Simulation summary

Crystal & System & Theory & Remark & Result \\
\hline
a-InGaZnO (In:Ga:Zn = 2:1:1) & Zn atom (bonded to 5 O; 3.73 Å from the defect) at an O vacancy (charge +2; the missing O was bonded to 2 Ga and 1 Zn; nearest metals Zn at 2.0 Å, Ga at 2.2 Å, Ga at 2.3 Å, Ga at 2.5 Å and Ga at 3.3 Å) & HSE06 on r2SCAN geometries & such values missed their lab check; a learned potential made the glass & ⁶⁷Zn C_Q -22.1 MHz \\
gaseous CoCl2(CO) & - & ωB97M-V//PBE0-D3(BJ) & a ground state's spin is unsure & ground-state 2S+1 4 \\